Simulation summary

Crystal	Symmetry	System	Functional	ΔE_F* (r2SCAN) [eV]
Os₂Nb₄N₃(101̄1)	R3m	slab: large	DFT (r2SCAN)	-2.40